Computed values

Q: What does r²SCAN+rVV10 give for a surface Si atom (bonded to 2 O and C, and to I of the adsorbate; 1.8 Å below the adsorbate-free surface's top heavy atom) beside reacted HfI4 (split into HfI3 (on O) and I (on Si)) on a-SiO2 (4.1 Si-CH3/nm²) (coverage 0.69 × 10¹⁴ cm⁻²) (remark: one small patch, and a learned potential made the glass; other products may be lower)?
A: The shortest Si–O bond is 1.62 Å, the longest Si–O bond length is 1.64 Å, the Si-C bond distance is 1.83 Å and the Si(surface)-I(adsorbate) bond distance is 2.47 Å.